DFT results

Compound; Symmetry; Theory; Remark; Result
Cs2AgInBr5Cl; I4mm; MACE-MPA-0 (machine-learned potential); doubtful: the cell and its end members may not have kept one structure; energy of mixing from Cs2AgInBr6 and Cs2AgInCl6 in the Fm-3m structure 2.766 meV/atom
CaCdCl4; C2/m; PBE+D3; -; formation energy -1.96 eV per atom